DFT results

Compound  Symmetry  System  Method  Electron affinity [eV]
CuTeSeCl  P2₁/c  2D form, 1 layer  LDA  4.24